{"compound": "H interstitial in amorphous In-Zn-O (In:Zn = 1:3)", "system": "153-atom sample no. 7, Fermi level at the conduction band minimum, against ½H2", "method": "DFT (r2SCAN)", "remark": "a learned potential made the glass; not checked against measurements; the trap may ionise in a larger cell", "formation energy at the most stable site (charge -1, as a hydroxyl beside two trapped electrons) [eV]": 0.82}